Computed values

Co-doped Σ7 (321)[-111] symmetric tilt grain boundary of bcc W, occupying W lattice sites, 5.32 solutes per nm² by r²SCAN + Landauer transport (remark: this method missed its lab check on pure metals' clean boundaries; the solute changed the boundary's structure; what a magnetic solute adds depends strongly on the functional; the functionals differ on the solute's moment; may not be converged) → excess specific resistance relative to the clean boundary 0.35 fΩ m², areal resistance 1.53 fΩ m², average reflection probability R 55.9 %, Landauer conductance divided by cross-sectional area 0.3665 ×10¹⁵ S/m²
SiI3CH3 bound to the silicon-terminated (10-11) face of hexagonal-phase MoSi2 by rev-vdW-DF2 → ΔE_ZPE,ads 0.01 eV, q_ads (Bader) 0.04 e, ΔΦ (after minus before adsorption) at one adsorbate per 1.07 nm² -0.31 eV, highest harmonic vibrational frequency of the adsorbate 3032 cm⁻¹